First-principles data

[vdW-DF3-opt2] KNbS3 (Pm-3m): density of states within about 0.2 eV of the Fermi level = 0.420 states/eV per atom
[PET-OMat-S (machine-learned potential)] Au2CoInPd (P3m1): shear modulus (Hill average) = 19.71 GPa, Young's modulus (Hill average) = 55.67 GPa, elastic constant C11 = 135.1 GPa, elastic constant C12 = 101.5 GPa, elastic constant C13 = 75.35 GPa, elastic constant C33 = 178.1 GPa
[optPBE-vdW] FeMn2Pt3 (P3m1) (remark: not the ground state; doubtful: it includes the strain energy of another functional's geometry): formation energy = 0.0 eV per atom
[DFT (PBEsol)] BaCdO2 (P4/nmm), on the lattice of BaZnO2: median energy of the optical transitions = 7.647 eV
[DFT (LDA)] CoNi (Pm-3m): net magnetic moment = 1.1 μB per atom [observed: CoNi (Fm-3m): saturation moment per atom = 1.2 μB (extrapolated to 0 K and infinite field, magnetic induction)]
[PBEsol+DMFT] Ni (Fm-3m): largest lasting moment of a d shell in the paramagnet = 0.314 μB, largest instantaneous moment of a d shell = 1.039 μB, mass enhancement of the quasiparticles = 2.230
[PBEsol+DMFT] C2Ge2Ta3Ti (P3m1): largest lasting moment of a d shell in the paramagnet = 0.082 μB, largest instantaneous moment of a d shell = 1.563 μB, mass enhancement of the quasiparticles = 1.037
[DFT (PBEsol)] IrNb7 (R-3m) (remark: without LO-TO splitting): highest zone-center phonon frequency = 250 cm⁻¹
[DFT (r2SCAN)] Al4NbPt2W2 (C222), at a pressure of 4 GPa: density of states within about 0.2 eV of the Fermi level = 0.628 states/eV per atom
[rev-vdW-DF2] Hf2VTe6 (C2/m): mean distance from the V site to its 6 nearest neighbours = 2.768 Å
[MACE-MPA-0 (machine-learned potential)] FePtTa3 (Cmme): lowest optical phonon at the zone centre (negative if imaginary) = 42.74 cm⁻¹
[TM] BiNbO4 (C2/c), +0.75% biaxial strain in the (010) plane: computed band gap = 2.7 eV [observed: unstrained BiNbO4 (phase not stated): band gap = 3.5 eV]
[AM05] NbIr (P4/mmm), +2% uniaxial strain along [001] (remark: doubtful): energy relative to the unstrained cell = 5.842 meV/atom
[rev-vdW-DF2] S (C2/c), +1.5% (100) biaxial strain, out-of-plane dimension fixed: hole mass (harmonic mean over directions) = 1.915 m_e, energy relative to the unstrained cell = 0.558 meV/atom, mean in-plane stress, positive in tension = 0.325 GPa
[DFT (r2SCAN)] SnZr3 (P63/mmc): density of states within about 0.2 eV of the Fermi level = 0.808 states/eV per atom
[PBEsol+DMFT] Ag2F5Pd (C2/m): computed band gap = 0.0 eV
[evGW0@r²SCAN] NiAs-type BaO (P63/mmc), -2.4% biaxial strain in the (11-20) plane: computed smallest direct gap = 3.920 eV, median energy of the optical transitions = 9.419 eV [observed: unstrained BaO (NaCl type, Fm-3m): smallest direct gap = 3.98 eV (single crystal, 2 K, direct gap at X point)]
[DFT (PBEsol)] Au2LaSn (R-3m), at the lattice parameters of UAu2Sn: mean distance to the nearest neighbour = 2.998 Å, mean distance from the La site to its 8 nearest neighbours = 3.007 Å
[HSE06+D3(BJ)] C26H20N2O4S4 (C2/c): computed band gap = 1.6 eV
[DFT (PBEsol)] KLa2NbO6 (C2/m) (remark: doubtful): hole mass (harmonic mean over directions) = 2.417 m_e
[DFT (PBEsol)] L12 Ir3Zr: density of states within about 0.2 eV of the Fermi level = 0.690 states/eV per atom, mean Fermi velocity = 5.189 10⁵ m/s
[DFT (r2SCAN)] BiCu2Sn (P3m1): volume = 20 Å³ per atom
[HSE12s] B2Co2Y (I4/mmm), at the lattice parameters of YCo2P2: computed band gap = 0.0 eV
[WC] CMoTi2 (Cmcm) (remark: doubtful: it includes the strain energy of another functional's geometry): formation energy = -0.4 eV per atom
[DFT (PBEsol)] AlBiSe (Pnma): mean electron effective mass = 0.12 electron masses
[r²SCAN+D4] BiFO (R-3m), shear strain of +1.5% between the [1-100] and [0001] directions (remark: doubtful): mean electron effective mass = 0.53 electron masses
[PET-OMat-S (machine-learned potential)] Fe2CoPd9 (P4/mmm): lowest optical phonon at the zone centre (negative if imaginary) = 75.67 cm⁻¹
[PBEsol+DMFT] TiPtGe (P4/nmm): largest lasting moment of a d shell in the paramagnet = 0.041 μB, largest instantaneous moment of a d shell = 1.563 μB, mass enhancement of the quasiparticles = 1.081
[PET-OMat-S (machine-learned potential)] In2AlP2Sb (P-3m1): formation energy = -0.1 eV per atom
[DD-r²SCANH] BaF6Ni (R-3m): computed smallest direct gap = 5.855 eV
[PET-OMat-S (machine-learned potential)] Mn3Rh4V (Im-3m): elastic constant C44 = 86.24 GPa, Poisson's ratio (Hill average) = 0.352, longitudinal speed of sound in a polycrystal = 4.763 km/s, transverse speed of sound in a polycrystal = 2.278 km/s, elastic Debye temperature = 316.6 K
[DFT (PBEsol)] SnSe, sheet, +3% biaxial strain in its plane (remark: without LO-TO splitting): highest zone-center phonon frequency = 206 cm⁻¹